r2SCAN+rVV10 predicts that HoScO2Cl2 (Pmmn) (remark: 4f moments left out) has a magnetic moment per atom of 0.00 μB/atom.
r2SCAN meta-GGA predicts that ThNiAl2 (Cmcm) has a magnetic moment per atom of 0.00 μB/atom.
r2SCAN meta-GGA gives ScSbO4 (Cmmm) a magnetic moment per atom of 0.00 μB/atom.
DFT (PBEsol) gives RhCoGe (Cmcm) a magnetic moment per atom of 0.00 μB/atom.
r2SCAN meta-GGA predicts that PtRaO3 (Pnma) has a magnetic moment per atom of 0.00 μB/atom.
r2SCAN meta-GGA predicts that Cs2NiP2 (Cmcm) has a magnetic moment per atom of 0.00 μB/atom.
r2SCAN+U+rVV10 predicts that VSr3O5 (P4/mmm) (remark: the magnetic order is undecided) has a magnetic moment per atom of 0.11 μB/atom.
r2SCAN meta-GGA gives PaHfRu2 (Fm-3m) (remark: the magnetic order is undecided) a magnetic moment per atom of 0.12 μB/atom.
r2SCAN meta-GGA predicts that SrCoIr (Imma) has a magnetic moment per atom of 0.00 μB/atom.
r2SCAN+D4 predicts that P2H2I3Cl (P1) has a magnetic moment per atom of 0.00 μB/atom.
r2SCAN+rVV10 predicts that MnBaSb2 (Imm2) has a magnetic moment per atom of 0.00 μB/atom.
r2SCAN+rVV10 predicts that Cu3Y3Sb4 (I-43d) has a magnetic moment per atom of 0.00 μB/atom.
r2SCAN meta-GGA gives Ba(OH)2·H2O (Pm) a magnetic moment per atom of 0.00 μB/atom.
r2SCAN meta-GGA gives Y4La2Se11 (Pm) a magnetic moment per atom of 0.00 μB/atom.
r2SCAN meta-GGA gives Co3ScC (Cmcm) a magnetic moment per atom of 0.00 μB/atom.
r2SCAN meta-GGA predicts that Li5SeS2 (P3m1) has a magnetic moment per atom of 0.00 μB/atom.
r2SCAN meta-GGA gives KCu2F7 (I4/mmm) a magnetic moment per atom of 0.00 μB/atom.
r2SCAN meta-GGA predicts that LiSbO3 (C2/m) has a magnetic moment per atom of 0.00 μB/atom.
r2SCAN+rVV10 predicts that ScGeSi (Cmcm) has a magnetic moment per atom of 0.00 μB/atom.
DFT (PBE) gives GaTl3F6 (C2/c) a magnetic moment per atom of 0.00 μB/atom.
DFT (PBE) predicts that CuTi3 (Pm-3n) has a magnetic moment per atom of 0.00 μB/atom.
r2SCAN+rVV10 predicts that CuBiSe2 (R-3m) has a magnetic moment per atom of 0.00 μB/atom.
r2SCAN meta-GGA predicts that MnTi2Si2 (Immm) has a magnetic moment per atom of 0.00 μB/atom.
DFT (PBE) gives Co3PdH (Pm-3m) a magnetic moment per atom of 1.01 μB/atom.